Calculated properties

Si(100)-(2×1), with one H on each dimer atom, etch step (*Si)2(*SiH)SiF + HCl(g) → (*Si)2SiClF + *SiH2 (HCl breaking the Si-Si dimer bond), 1.18 nm² cell
functional: transition-state theory on RPBE//r2SCAN+rVV10
remark: r2SCAN+rVV10 missed its lab check on barriers
log10 of the reaction rate per free site (s⁻¹) from the gas at 1 Torr and 25 °C: -23.0
log10 of the reaction rate per free site (s⁻¹) from the gas at 1 Torr and 250 °C: -11.8
log10 of the reaction rate per free site (s⁻¹) from the gas at 1 Torr and 600 °C: -5.7

Si₀.₅Ge₀.₅(100) 2×1 with a single H bonded to each dimer atom, etch step (*Si)2(*SiH)GeH + HF(g) → (*Si)2GeHF + *SiH2 (HF breaking the Ge-Si dimer bond), one Ge at the site coordinated before the step to H at 1.54 Å and Si at 2.40, 2.41 and 2.44 Å, 1.22 nm² simulation cell
functional: transition-state theory on ωB97M-V//r2SCAN+rVV10
remark: r2SCAN+rVV10 missed its lab check on barriers; one random arrangement of the alloy
log10 of the reaction rate per free site (s⁻¹) from the gas at 1 Torr and 25 °C: -23.2
log10 of the reaction rate per free site (s⁻¹) from the gas at 1 Torr and 250 °C: -11.8
log10 of the reaction rate per free site (s⁻¹) from the gas at 1 Torr and 600 °C: -5.6
log10 of the surface reaction rate constant in s⁻¹ at 25 °C, from the adsorbed state: -16.4

non-crystalline SiO₂ with 4.1 surface OH per nm², reaction O-H* + SiHCl3 → O-SiHCl2* + HCl (first ligand exchange), slab model with a 1.45 nm² lateral cell
functional: transition-state theory on HSE06-D3(BJ)//r2SCAN+rVV10
remark: r2SCAN+rVV10 missed its lab check on barriers; one patch of a glass that a learned potential made
log10 of the reaction rate per free site in s⁻¹ from the gas at 1 Torr and 100 °C: -4.2
log10 of the reaction rate per free site in s⁻¹ from the gas at 1 Torr and 200 °C: -3.2
log10 of the reaction rate per free site in s⁻¹ from the gas at 1 Torr and 300 °C: -2.6
log10 of the reaction rate per free site in s⁻¹ from the gas at 1 Torr and 400 °C: -2.2
log10 of the surface reaction rate constant in s⁻¹, starting from the adsorbed state, at 100 °C: -2.6
log10 of the surface reaction rate constant in s⁻¹, starting from the adsorbed state, at 200 °C: 0.3